Calculated properties

TaSb in P6₃/mmc / DFT (PBE) / lowest optical phonon at the zone centre (negative if imaginary) 125.5 cm⁻¹
PtAg3 in Pm-3m, +2.25% biaxial strain in the (001) plane / DFT (PBE) / lowest optical phonon at the zone centre (negative if imaginary) 91.95 cm⁻¹